At the r2SCAN meta-GGA level, an In atom (bonded to 5 O and 1 H; to 6 O without the defect; 2.11 Å from the defect) at an O vacancy holding one H (charge +1; as H on metal; the missing O was bonded to 2 In, 1 Ga and 1 Zn; nearest metals In at 2.1 Å, Zn at 2.2 Å, In at 2.2 Å, Ga at 2.5 Å and Zn at 3.0 Å) in amorphous In-Ga-Zn oxide (In:Ga:Zn = 2:1:1) (remark: such values missed their lab check, which had only other elements; a learned potential made the glass) shows a C_Q(¹¹⁵In) of 277 MHz and an electric field gradient asymmetry parameter of 0.09.
At the HSE06 on r2SCAN geometries level, an In atom (bonded to 5 O and 1 H; to 6 O without the defect; 1.92 Å from the defect) at an O vacancy holding one H (charge +1; as H on metal; the missing O was bonded to 3 In and 1 Zn; nearest metals Zn at 2.0 Å, In at 2.0 Å, In at 2.7 Å, In at 3.1 Å and Ga at 3.3 Å) in a-InGaZnO4 obtained at a quenching rate of 3 K ps⁻¹ (remark: such values missed their lab check, which had only other elements; a learned potential made the glass) shows a C_Q(¹¹⁵In) of -196 MHz.
At the LAK on r2SCAN geometries level, an In atom (with a share of the trapped electrons; neighbours O at 2.12, 2.12 and 2.20 Å; nearest metal In at 2.79 Å; 2.3 Å from the defect) at an O vacancy holding one H (charge -1; as H on metal; the missing O was bonded to 2 In and 2 Zn; nearest metals Zn at 2.0 Å, Zn at 2.1 Å, In at 2.1 Å, In at 2.3 Å and In at 3.7 Å) in amorphous In-Ga-Zn oxide (In:Ga:Zn = 5:1:6) (remark: such values missed their lab check, which had only other elements; a learned potential made the glass; metals trap two of the electrons, and in HSE06 such forms are almost never as stable as charge +1; includes a lasting rearrangement of the glass) shows a C_Q(¹¹⁵In) of -378 MHz and an electric field gradient asymmetry parameter of 0.44.
According to HSE06 on r2SCAN geometries, an In atom (neighbours O at 2.11, 2.14, 2.20 and 2.28 Å; H at 1.80 Å; nearest metal Zn at 3.19 Å; 1.76 Å from the defect) at an O vacancy holding one H (charge +1; as H on metal; the missing O was bonded to 1 In, 1 Ga and 1 Zn; nearest metals In at 1.8 Å, Zn at 2.5 Å, Ga at 2.6 Å, In at 3.2 Å and Zn at 3.4 Å) in non-crystalline In–Ga–Zn oxide with [In]:[Ga]:[Zn] = 1:1:4 (remark: such values missed their lab check, which had only other elements; a learned potential made the glass) has a C_Q(¹¹⁵In) of -232 MHz and an electric field gradient asymmetry parameter of 0.50.
At the LAK on r2SCAN geometries level, an In atom (bonded to 6 O; 2.82 Å from the defect) at an O vacancy holding two H (charge +2; as one H on metal and a hydroxyl; the missing O was bonded to 3 In and 1 Zn; nearest metals In at 2.0 Å, Zn at 2.1 Å, In at 2.3 Å, In at 2.7 Å and Ga at 3.1 Å) in non-crystalline In–Ga–Zn oxide with [In]:[Ga]:[Zn] = 4:2:3 (remark: such values missed their lab check, which had only other elements; a learned potential made the glass) shows a C_Q(¹¹⁵In) of -149 MHz.
At the LAK on r2SCAN geometries level, an In atom (bonded to 6 O; 3.31 Å from the defect) at interstitial H (charge -1; as a hydroxyl; nearest metals Zn at 2.6 Å, Ga at 2.6 Å, In at 2.8 Å, Ga at 2.9 Å and Zn at 3.3 Å) in non-crystalline In–Ga–Zn oxide with [In]:[Ga]:[Zn] = 3:2:1 (remark: such values missed their lab check, which had only other elements; a learned potential made the glass; metals trap two of the electrons, and in HSE06 such forms are almost never as stable as charge +1; includes a lasting rearrangement of the glass) shows a C_Q(¹¹⁵In) of -386 MHz.
According to r2SCAN meta-GGA, an In atom (bonded to 5 O at 2.03 to 2.18 Å) in non-crystalline In–Ga–Zn oxide with [In]:[Ga]:[Zn] = 4:1:1 (quenched structure 4, no defects) (remark: such values missed their lab check, which had only other elements; a learned potential made the glass) has a C_Q(¹¹⁵In) of 182 MHz and an electric field gradient asymmetry parameter of 0.84.
According to r2SCAN meta-GGA, an In atom (bonded to 5 O; 2.85 Å from the defect) at an O vacancy (charge +2; the missing O was bonded to 4 In; nearest metals In at 2.2 Å, In at 2.5 Å, In at 2.9 Å, In at 3.0 Å and In at 3.6 Å) in In2O3 with an amorphous structure (remark: such values missed their lab check, which had only other elements; a learned potential made the glass) has a C_Q(¹¹⁵In) of 299 MHz and an electric field gradient asymmetry parameter of 0.37.
According to HSE06 on r2SCAN geometries, an In atom (bonded to 5 O; 3.58 Å from the defect) at interstitial H (charge -1; as a hydroxyl; nearest metals In at 2.5 Å, Zn at 2.5 Å, In at 2.9 Å, Zn at 3.0 Å and In at 3.2 Å) in non-crystalline In–Ga–Zn oxide with [In]:[Ga]:[Zn] = 2:2:1 (remark: such values missed their lab check, which had only other elements; a learned potential made the glass; metals trap two of the electrons, and in HSE06 such forms are almost never as stable as charge +1; includes a lasting rearrangement of the glass) has a C_Q(¹¹⁵In) of 217 MHz.
According to r2SCAN with semicore states, an In atom (bonded to 5 O at 2.09 to 2.32 Å) in amorphous In-Ga oxide (In:Ga = 3:1) (defect-free, quenched sample 4) (remark: such values missed their lab check, which had only other elements; a learned potential made the glass) has a C_Q(¹¹⁵In) of -137 MHz.
At the LAK on r2SCAN geometries level, an In atom (bonded to 6 O at 2.14 to 2.28 Å) in a-InZnO (In:Zn = 1:1) (quenched structure 4, no defects) (remark: such values missed their lab check, which had only other elements; a learned potential made the glass) shows a C_Q(¹¹⁵In) of 126 MHz.
According to LAK on r2SCAN geometries, an In atom (neighbours O at 2.11, 2.14, 2.21, 2.25 and 2.27 Å; H at 2.00 Å; nearest metal Ga at 3.19 Å; 2.0 Å from the defect) at interstitial H (charge -1; as H on metal; nearest metals In at 2.0 Å, In at 2.1 Å, In at 2.3 Å, Zn at 2.8 Å and Ga at 3.4 Å) in non-crystalline In–Ga–Zn oxide with [In]:[Ga]:[Zn] = 5:1:3 (remark: such values missed their lab check, which had only other elements; a learned potential made the glass; usually not the lowest form at this charge) has a C_Q(¹¹⁵In) of 181 MHz and an electric field gradient asymmetry parameter of 0.42.
At the HSE06 on r2SCAN geometries level, an In atom (bonded to 5 O; to 6 O without the defect; 3.65 Å from the defect) at an O vacancy holding one H (charge +1; as H on metal; the missing O was bonded to 2 In and 1 Ga; nearest metals In at 2.0 Å, In at 2.1 Å, Ga at 2.8 Å, In at 3.1 Å and Ga at 3.2 Å) in a-InGaO (In:Ga = 2:1) (remark: such values missed their lab check, which had only other elements; a learned potential made the glass; includes a lasting rearrangement of the glass) shows a C_Q(¹¹⁵In) of 268 MHz.
According to r2SCAN with semicore states, an In atom (bonded to 6 O at 2.14 to 2.27 Å) (the lower in coupling of 2 such) in amorphous In-Zn oxide (In:Zn = 1:2) (defect-free, quenched sample 2) (remark: such values missed their lab check, which had only other elements; a learned potential made the glass) has a C_Q(¹¹⁵In) of -160 MHz.
According to r2SCAN with semicore states, an In atom (bonded to 4 O at 2.07 to 2.09 Å) in a-InZnO (In:Zn = 1:3) (quenched structure 1, no defects) (remark: such values missed their lab check, which had only other elements; a learned potential made the glass; the sign means little, as η is near 1) has a C_Q(¹¹⁵In) of -154 MHz.
According to HSE06 on r2SCAN geometries, an In atom (bonded to 6 O; 3.99 Å from the defect) at an O vacancy holding one H (charge +1; as H on metal; the missing O was bonded to 3 In; nearest metals In at 2.0 Å, In at 2.3 Å, In at 2.4 Å, In at 3.1 Å and In at 3.6 Å) in non-crystalline In–Ga–Zn oxide with [In]:[Ga]:[Zn] = 10:1:1 (remark: such values missed their lab check, which had only other elements; a learned potential made the glass) has a C_Q(¹¹⁵In) of 140 MHz.
At the HSE06 on r2SCAN geometries level, an In atom (bonded to 6 O; 3.40 Å from the defect) at an O vacancy holding one H (charge +1; as H on metal; the missing O was bonded to 2 In, 1 Ga and 1 Zn; nearest metals Ga at 1.9 Å, In at 2.4 Å, In at 2.5 Å, Zn at 2.6 Å and In at 3.4 Å) in non-crystalline In–Ga–Zn oxide with [In]:[Ga]:[Zn] = 3:1:1 (remark: such values missed their lab check, which had only other elements; a learned potential made the glass) shows a C_Q(¹¹⁵In) of -263 MHz.
At the LAK on r2SCAN geometries level, an In atom (bonded to 5 O at 2.06 to 2.26 Å) in non-crystalline In–Ga–Zn oxide with [In]:[Ga]:[Zn] = 1:2:1 (quenched structure 2, no defects) (remark: such values missed their lab check, which had only other elements; a learned potential made the glass) shows a C_Q(¹¹⁵In) of -217 MHz.
According to LAK on r2SCAN geometries, an In atom (bonded to 5 O at 2.09 to 2.20 Å) in non-crystalline In–Ga–Zn oxide with [In]:[Ga]:[Zn] = 2:1:2 (quenched structure 3, no defects) (remark: such values missed their lab check, which had only other elements; a learned potential made the glass) has a C_Q(¹¹⁵In) of 121 MHz.